the aqueous half-reaction [FeCl4]⁻ + e⁻ ⇌ [FeCl4]²⁻ | ωB97M-V/SMD//B3LYP-D4 with no outer waters and a literature proton hydration energy (remark: this method missed its lab check; the method's mean absolute error on like measurements is 0.49 V) | standard reduction potential vs SHE: 0.70 V
near-interface Si dangling bond with two C and one N back-bonds at nitrided SiO₂ on 4H-SiC(112̄0), 0.6 Å into the 4H-SiC from interface 1, total charge 0, reaction: Si• + HCl → Si-Cl + H | LC-ωPBE (remark: one path at one site in one model; the start is hardly a minimum; the reactants have a lower arrangement; not checked against measurements) | forward barrier: 0.00 eV
Cu in Fm-3m, Mg-O pair (Mg on Cu's site and interstitial O), 108-site supercell, 4.07 Å apart, sharing 1 host neighbour, O beside 6 Cu | r2SCAN | shortest O-Cu distance: 1.95 Å
a free-standing (011) film of 8 cation layers cut from monoclinic (P21/c) Hf0.5Zr0.5O2, Hf and Zr in alternate planes, with 4 H2O taken up on each face per 38 Å² cell | r²SCAN on r²SCAN+rVV10 geometries (remark: not checked against measurements; some molecules are loosely bound and turn easily; sensitive to the arrangement of H) | magnitude of the difference between its faces' vacuum levels: 0.05 eV
a free-standing (111) film of 5 cation layers cut from monoclinic (P21/c) ZrO2, with 4 × (O replaced by NH) on each face per 49 Å² cell | r²SCAN+rVV10 (remark: not checked against measurements) | mean bond length in cation layer 1 (counted from the surface, mean of both faces): 2.155 Å | mean bond length in cation layer 2 (counted from the surface, mean of both faces): 2.145 Å | mean bond length in cation layer 3 (counted from the surface, mean of both faces): 2.141 Å
Co(C2H4) adsorbed on Co(0001) | rev-vdW-DF2 | net Bader charge on the adsorbate: 0.15 e | work function change on adsorption (one adsorbate per 0.85 nm²): -0.59 eV | highest harmonic wavenumber of the adsorbate: 3115 cm-1
amorphous In-Ga-Zn oxide (In:Ga:Zn = 1:3:2), Ga atom (bonded to 4 O; 2.47 Å from the defect) at interstitial H (charge +1; as a hydroxyl; nearest metals Ga at 2.5 Å, Zn at 2.6 Å, Zn at 2.6 Å, Zn at 2.7 Å and Zn at 2.7 Å) | r2SCAN (remark: not checked against measurements; a learned potential made the glass; without the cell's charged background, about 0.2 eV higher per unit of positive charge; with the core hole its sign may differ) | initial-state Ga 1s binding-energy shift (relative to its element's mean in the defect-free film): 0.34 eV | initial-state Ga 1s binding-energy shift (relative to the same atom without the defect): 0.46 eV
cubic Al2NNb3 in P4_132, DFT-r2SCAN optimised crystal structure | r²SCAN + SOC | mean Fermi velocity: 2.59 ×10⁵ m/s
bare Mo(110) slab, Cl atom (bonded to H, and to Mo of the surface) of intact adsorbed HCl, at a coverage of 0.89/nm² | RPBE ΔSCF on r²SCAN+rVV10 geometries (remark: at best metastable, as a reacted form is lower) | core-level Cl 2p3/2 binding energy (from the Fermi level, calibrated to one measured line): 200.70 eV
surface formed by adsorbing HBr on bare MgO(100) at an areal density of 2.8 nm⁻², removal of one surface atom as MgBr2(g), A = 1.41 nm² per surface cell | r²SCAN+rVV10 (remark: not checked against measurements; a rebuilt layer, which a real surface needn't reach; an upper bound) | removal energy (at the easiest site found, with any ligands taken from the surface): 3.40 eV
aqueous Si-O scission with F⁻ as the etching species (SiF3-OSi(OH)F2 cluster for SiO2), 3 added explicit waters, c(etchant) = 1 mol/L, associative path instead of the lowest path located | LC-ωPBE-D3(BJ)/SMD//B3LYP-D4 (remark: this method missed its lab check; rough, as a constrained structure stands in for a saddle; the vibrations don't confirm a saddle) | Gibbs energy barrier at 25 °C (largest rise from the reactants or any minimum reached first): 44.6 kJ/mol
Ru(0001) (clean surface), reaction RuCpEt(CO)2 → Ru(C5H5)Et(CO)* + CO* (RuCpEt(CO)2 = dicarbonyl(cyclopentadienyl)(ethyl)ruthenium) at a full inhibitor layer of acetic acid (bound by AcOH → C2H3O2* + ½ H2; 7.6 per nm²), less one molecule per cell,, 10 Pa gas pressure, 1.57 nm² cell | transition-state theory on rev-vdW-DF2//r²SCAN+rVV10 (remark: not checked against measurements; a structure isn't fully relaxed; from a constrained structure, not a true saddle; with estimated vibrations) | log10 of the rate constant of the reaction from the adsorbed state in s⁻¹ (250 °C): -14.2
amorphous Ga2O3, Ga atom (bonded to 4 O; 3.09 Å from the defect) at interstitial H (charge +1; as a hydroxyl; nearest metals Ga at 2.4 Å, Ga at 2.5 Å, Ga at 2.7 Å, Ga at 3.1 Å and Ga at 3.3 Å) | HSE06 on r²SCAN geometries (remark: such values missed their lab check; a learned potential made the glass; includes a lasting rearrangement of the glass) | quadrupole coupling C_Q of ⁷¹Ga: 29.9 MHz
gaseous aniline, C atom (bonded to H and 2 C; C-C 1.39 to 1.40 Å; one of 2 alike), isolated gas-phase molecule | r²SCAN+rVV10 | bond length C-H: 1.08 Å
gas-phase dissociative electron attachment e⁻ + SiH3Me → SiH3 + CH3⁻ | B2GP-PLYP-D3(BJ)//ωB97X-D3(BJ) (remark: not checked against measurements) | thermochemical threshold energy at 0 K: 3.73 eV
O3 adsorbate on hydroxylated rutile SnO2(110) with surface densities of 4.7 nm⁻² terminal OH and 4.7 nm⁻² bridging OH, not dissociated, surface concentration 0.78E14 cm-2 | rev-vdW-DF2//r²SCAN+rVV10 (remark: not checked against measurements; depends on the slab's thickness) | adsorption energy (negative if bound): -0.23 eV
vapor-phase ligand metathesis of WF6 with Zn(C2H5)2 giving W(C2H5)F5 and Zn(C2H5)F | transition-state theory with Eckart tunneling on PW6B95-D3(BJ)//ωB97X-D3(BJ) (remark: not checked against measurements) | log10 of the rate constant in cm³ molecule⁻¹ s⁻¹ (100 °C, high-pressure limit): -22.1 | log10 of the rate constant in cm³ molecule⁻¹ s⁻¹ (200 °C, high-pressure limit): -20.6 | log10 of the rate constant in cm³ molecule⁻¹ s⁻¹ (300 °C, high-pressure limit): -19.6 | log10 of the rate constant in cm³ molecule⁻¹ s⁻¹ (400 °C, high-pressure limit): -18.9
amorphous In-Ga-Zn-O (In:Ga:Zn = 4:2:3), In atom (with a share of the trapped electrons; neighbours O at 2.15, 2.16, 2.16, 2.27 and 2.52 Å; nearest metal In at 3.09 Å; 1.73 Å from the defect) at an O vacancy (charge 0; the missing O was bonded to 3 In and 1 Zn; nearest metals In at 1.7 Å, In at 2.1 Å, Zn at 2.4 Å, In at 2.7 Å and Zn at 3.1 Å) | LAK ΔSCF on r²SCAN geometries (remark: not checked against measurements; a learned potential made the glass; it may ionize in a larger cell) | core-level In 3d binding-energy shift (relative to its element's mean in the defect-free film): -0.69 eV
gaseous SbMe2Et | PBE0-D3(BJ) | dipole moment: 0.76 D | HOMO energy: -6.34 eV | theoretical HOMO-LUMO gap: 6.16 eV | zero-point energy: 360.6 kJ/mol | standard entropy at 298 K: 398 J/(mol K) | harmonic wavenumber of the strongest infrared band: 3055 cm-1
cubic RhSi (rhodium silicide) in P2_13, anti-site disordering, long-range order parameter S = 0.75, with 1 fully ordered and 0 fully disordered | r²SCAN on PBEsol geometries (remark: the lattice partly rebuilt itself on relaxing; not fully relaxed) | density of states at the Fermi level: 0.30 states/(eV atom) | energy above the perfect crystal: 0.182 eV/atom
tetragonal CsCu4Se3 in P4/mmm, DFT-r2SCAN optimised crystal structure | LAK | ballistic conductance per area (across the (001) plane): 0.0766 ×10¹⁵ S/m² | ballistic conductance per area (across the (100) plane): 0.273 ×10¹⁵ S/m² | ballistic conductance per area (across the (110) plane): 0.263 ×10¹⁵ S/m² | ballistic conductance per area (across the (101) plane): 0.261 ×10¹⁵ S/m² | ballistic conductance per area (across the (111) plane): 0.257 ×10¹⁵ S/m²
gaseous SnMe2(vinyl), name: dimethyl(vinyl)tin | r²SCAN-D4//ωB97X-D3(BJ) (remark: not checked against measurements) | vertical ionization energy: 7.14 eV | adiabatic ionization energy: 6.36 eV | vertical electron affinity: 0.98 eV | adiabatic electron affinity: 1.63 eV | anion vertical detachment energy: 2.07 eV
monoclinic (P21/c) ZrO2 with Ge on 6.25% of the cation sites, with the dopants filling adjacent cation planes in turn, normal to the polar phase's b axis, stress-free, Zr30Ge2O64 cell | r²SCAN+rVV10 | density: 5.795 g/cm³ | effective polar phonon frequency: 350 cm-1
SiHMe3 adsorbed on Si0.5Ge0.5(100)-(2×1), with one Cl on each dimer atom, not dissociated, surface concentration 0.82E14 cm-2 | RPBE-D3//r²SCAN+rVV10 (remark: not checked against measurements; one random arrangement of the alloy) | adsorption energy (negative if bound): -0.28 eV